Simulation summary

At the PBE+D3(BJ) level, ordered W0.5Mo0.5Se2 (P-6m2, no. 187) shows a unit-cell parameter a of 3.279 Å, a unit-cell edge length c of 12.76 Å, a D_calc of 8.325 g/cm3, a mean nearest-neighbor separation of 2.532 Å, a d_min(Se–first shell) of 2.528 Å and a maximum first-shell Se–neighbour separation r_max of 2.536 Å.
According to PBE+D3(BJ), Mo2V2S7Te (P3m1) (+2% biaxial strain in the (0001) plane) has a unit-cell parameter a of 3.253 Å, a unit-cell edge length c of 23.66 Å, a D_calc of 4.946 g/cm3, a mean nearest-neighbor separation of 2.415 Å, a d_min(Mo–first shell) of 2.389 Å and a maximum first-shell Mo–neighbour separation r_max of 2.423 Å.
According to r²SCAN+D3(BJ), W4S3Se5 (P3m1) (+2.25% uniaxial strain along [0001]) has a unit-cell parameter a of 3.246 Å, a unit-cell edge length c of 26.24 Å, a D_calc of 8.508 g/cm3, a mean nearest-neighbor separation of 2.480 Å, a d_min(W–first shell) of 2.416 Å and a maximum first-shell W–neighbour separation r_max of 2.529 Å.
According to PBE+D3(BJ), NbReS2Te2 (P-6m2) (at 2 GPa) has a unit-cell parameter a of 3.341 Å, a unit-cell edge length c of 12.57 Å, a D_calc of 8.174 g/cm3, a mean nearest-neighbor separation of 2.588 Å, a d_min(Re–first shell) of 2.404 Å and a maximum first-shell Re–neighbour separation r_max of 2.404 Å.
At the PBEsol level, Co5Ni3Ge4 (Pmm2, no. 25) shows a unit-cell parameter a of 3.955 Å, a length of lattice vector b of 4.960 Å, a unit-cell edge length c of 6.861 Å, a D_calc of 9.392 g/cm3 and a mean nearest-neighbor separation of 2.341 Å.
At the PBE level, Zn4Sn2SiGeN8 (P1) (-3% biaxial strain in the (001) plane) shows a unit-cell parameter a of 5.191 Å, a length of lattice vector b of 5.488 Å, a unit-cell edge length c of 6.758 Å, a D_calc of 6.138 g/cm3, a mean nearest-neighbor separation of 1.892 Å and a d_min(Zn–first shell) of 2.015 Å.
At the r²SCAN level, ordered Hf0.5Ti0.5MoSi4 (Pm, no. 6) ((100)-plane biaxial strain: -0.8%) shows a unit-cell parameter a of 7.124 Å, a length of lattice vector b of 3.500 Å, a unit-cell edge length c of 7.223 Å, a D_calc of 6.090 g/cm3, a mean nearest-neighbor separation of 2.485 Å and a d_min(Ti–first shell) of 2.556 Å.
At the PBEsol level, Rb4PtPdC4 (P-3m1, no. 164) ((0001)-plane biaxial strain: -1.5%) shows a unit-cell parameter a of 5.259 Å, a unit-cell edge length c of 10.45 Å, a D_calc of 4.589 g/cm3, a mean nearest-neighbor separation of 2.137 Å, a d_min(Pt–first shell) of 1.967 Å and a maximum first-shell Pt–neighbour separation r_max of 1.967 Å.
When CuInSe2 (chalcopyrite, I-42d) at ambient pressure is measured, the density is 5.77 g/cm³. According to PBEsol, CuAu-ordered copper indium selenide (P = 2 GPa) has a unit-cell parameter a of 4.062 Å, a unit-cell edge length c of 5.683 Å, a D_calc of 5.955 g/cm3, a mean nearest-neighbor separation of 2.429 Å, a d_min(In–first shell) of 2.594 Å and a maximum first-shell In–neighbour separation r_max of 2.594 Å.
At the PBEsol level, ordered W0.5Mo0.5Si2 (C2/m, no. 12) ((001)-plane biaxial strain: -3%) shows a unit-cell parameter a of 8.197 Å, a length of lattice vector b of 3.102 Å, a unit-cell edge length c of 6.462 Å, a D_calc of 8.514 g/cm3, a mean nearest-neighbor separation of 2.538 Å and a d_min(Mo–first shell) of 2.549 Å.
At the PBE+U level, Eu4Ta2O9 (P-3m1, no. 164) shows a unit-cell parameter a of 5.823 Å and a unit-cell edge length c of 8.014 Å.
At the PBE level, BVC2 (R3m, no. 160) shows a unit-cell parameter a of 2.928 Å, a unit-cell edge length c of 14.52 Å, a D_calc of 3.966 g/cm3 and a mean nearest-neighbor separation of 1.741 Å.
At the PBEsol level, Pb5SiC2 (P3m1, no. 156) ((0001)-plane biaxial strain: +0.75%) shows a unit-cell parameter a of 3.352 Å, a unit-cell edge length c of 18.80 Å, a D_calc of 9.874 g/cm3, a mean nearest-neighbor separation of 2.494 Å, a d_min(C–first shell) of 1.439 Å and a maximum first-shell C–neighbour separation r_max of 1.439 Å.
At the PBEsol level, TiV2NbO8 (Cmmm, no. 65) ((001)-plane biaxial strain: -0.5%) shows a unit-cell parameter a of 6.481 Å, a length of lattice vector b of 6.502 Å, a unit-cell edge length c of 5.889 Å, a D_calc of 4.960 g/cm3, a mean nearest-neighbor separation of 1.943 Å and a d_min(V–first shell) of 1.908 Å.
According to PBE, CrAl3O6 (R3, no. 146) (P = 1.5 GPa) has a unit-cell parameter a of 4.863 Å, a unit-cell edge length c of 13.24 Å, a D_calc of 4.207 g/cm3, a mean nearest-neighbor separation of 1.885 Å, a d_min(Cr–first shell) of 1.973 Å and a maximum first-shell Cr–neighbour separation r_max of 2.020 Å.
At the PBEsol level, Sr2HfRuO6 (C2/m, no. 12) ((100)-plane biaxial strain: -0.5%) shows a unit-cell parameter a of 9.750 Å, a length of lattice vector b of 5.598 Å, a unit-cell edge length c of 5.644 Å, a D_calc of 7.269 g/cm3, a mean nearest-neighbor separation of 2.090 Å and a d_min(O–first shell) of 1.965 Å.